Calculated properties

| Formula | Space group | Method | Result |
|---|---|---|---|
| Mn$_4$RuSiB$_2$ | I4/mcm | DFT-r2SCAN | ρ$_{calc}$ 7.12 g/cc; decomposition energy (negative if stable) 88 meV atom⁻¹; cohesive energy per atom 4.89 eV/atom; N(E$_F$) 0.49 per eV per atom |
| Mg8FeMo15O32 | R-3m | r2SCAN+U | ρ$_{calc}$ 5.43 g/cc; decomposition energy (negative if stable) 4 meV atom⁻¹ |
| GeSb$_4$S$_7$ | C2/m | vdW-DF-cx | ρ$_{calc}$ 4.64 g/cc; decomposition energy (negative if stable) 39 meV atom⁻¹ |
| LiCa6Nb16O32 | P2 | DFT-r2SCAN | ρ$_{calc}$ 5.42 g/cc; decomposition energy (negative if stable) 65 meV atom⁻¹; cohesive energy per atom 6.60 eV/atom; N(E$_F$) 0.11 per eV per atom |
| thallium copper selenide (TlCu$_2$Se$_2$) | I4/mmm | DFT-r2SCAN | ρ$_{calc}$ 7.64 g/cc; decomposition energy (negative if stable) -41 meV atom⁻¹; cohesive energy per atom 3.30 eV/atom; N(E$_F$) 0.44 per eV per atom |
| chromium germanide (CrGe$_2$) | P6$_2$22 | DFT-r2SCAN | ρ$_{calc}$ 7.10 g/cc; decomposition energy (negative if stable) 187 meV atom⁻¹; cohesive energy per atom 3.56 eV/atom; N(E$_F$) 0.45 per eV per atom |
| Sn3B2S6 | R-3m | DFT-PBEsol | ρ$_{calc}$ 4.03 g/cc; decomposition energy (negative if stable) 191 meV atom⁻¹; N(E$_F$) 0.17 per eV per atom |
| intermetallic Ba$_2$Ir$_5$Ga$_2$ | R-3m | DFT-r2SCAN | ρ$_{calc}$ 13.40 g/cc; decomposition energy (negative if stable) 96 meV atom⁻¹; cohesive energy per atom 5.43 eV/atom; N(E$_F$) 0.42 per eV per atom |
| Na$_2$Ho$_2$SnGe$_3$Te$_8$ | Pm | r2SCAN+rVV10 | ρ$_{calc}$ 5.94 g/cc; decomposition energy (negative if stable) 27 meV atom⁻¹ |
| Sr$_2$PbO$_4$ (strontium orthoplumbate) | Pbam | DFT-PBEsol | ρ$_{calc}$ 6.85 g/cc; decomposition energy (negative if stable) -45 meV atom⁻¹ |
| AgMn$_{12}$Se$_{12}$At | P1 | DFT-HSE06 | ρ$_{calc}$ 4.62 g/cc; decomposition energy (negative if stable) 31 meV atom⁻¹ |
| Ti$_6$C$_5$F | P-3m1 | DFT-r2SCAN | ρ$_{calc}$ 4.79 g/cc; cohesive energy per atom 6.76 eV/atom; N(E$_F$) 0.44 per eV per atom |